First-principles data

tetragonal manganese gallate [No. 82], neutral missing Ga atom (site 1 of 2), 35-atom cell by HSE -> calculated occupied-unoccupied gap 0.000 eV, total spin moment ms of the cell 22 μB, highest spin magnetic moment among all atomic sites 4.537 μB
beta-As2Te3 [R-3m], Nb substituting for Te (6-fold site), 1 in 21 by r2SCAN+D3(BJ) -> calculated occupied-unoccupied gap 0.000 eV
rhombohedral ordered AlP0.4As0.4Sb0.2 [No. 160], C dopant on a P site (site 1 of 2), 1 in 8 by HSE -> calculated occupied-unoccupied gap 0.000 eV
scheelite-type barium tungstate [No. 88], Ir dopant on a W site, 1 in 4 by HSE -> calculated occupied-unoccupied gap 1.835 eV, total spin moment ms of the cell 1 μB, highest spin magnetic moment among all atomic sites 0.464 μB
trigonal Ba3Mn2WO9 [No. 164], neutral missing Mn atom, 30-atom cell by HSE -> calculated occupied-unoccupied gap 0.897 eV, total spin moment ms of the cell 9 μB, highest spin magnetic moment among all atomic sites 2.837 μB
monoclinic Ga5Al2P3Sb4 [No. 8], Bi dopant on a Sb site (site 2 of 4), 1 in 12 by GGA-PBEsol -> calculated occupied-unoccupied gap 0.000 eV
trigonal ordered TiSnS0.5Se3.5 [No. 156], neutral missing Sn atom (site 1 of 2), 36-atom cell by HSE06+D3(BJ) (remark: doubtful: a missing or small moment may come from starting with too little spin, or none) -> calculated occupied-unoccupied gap 0.000 eV
Ga2Al2NP3 [P1], neutral Ga-on-P antisite (site 3 of 3), 32-atom cell by r²SCAN -> calculated occupied-unoccupied gap 0.000 eV
orthorhombic HfPdSi [No. 62], As dopant on a Si site, 1 in 8 by GAM -> calculated occupied-unoccupied gap 0.000 eV
trigonal ScGaAl2O6 [No. 164], Cl dopant on an O site (next to 1 Al and 3 Ga), 16.7% Cl by PBE0 -> calculated occupied-unoccupied gap 0.000 eV
monoclinic Ga7NP3As3 [No. 8] by AM05 -> calculated occupied-unoccupied gap 0.000 eV
tetragonal Ba2Ag2SeTeF2 [No. 99], neutral Ag on the Se site, 32-atom cell by r2SCANh -> calculated occupied-unoccupied gap 0.000 eV, highest spin magnetic moment among all atomic sites 0.063 μB
monoclinic Sb2STe2 [No. 8], Br dopant on a S site (3-fold site), 1 in 6 by HSE06+D3(BJ) -> calculated occupied-unoccupied gap 0.000 eV
trigonal In6P4AsSb [No. 156] by rSCAN -> calculated occupied-unoccupied gap 0.000 eV
tetragonal Ba2RuN2 [No. 139], neutral missing N atom, 25-atom cell by SCAN+rVV10 -> calculated occupied-unoccupied gap 0.000 eV
In2GaPSb2 [P3m1] by r²SCAN -> calculated occupied-unoccupied gap 0.000 eV